We ran ωB97M(2) with measured sublimation enthalpies on the reaction W((CH3)3CN)2(N(CH3)2)2(g) + 3 H2(g) → W(s) + 4 HCN(g) + 8 CH4(g) (remark: the same calculation in ωB97M-V missed its lab check) and found that its enthalpy of reaction at 298 K is 1.60 eV.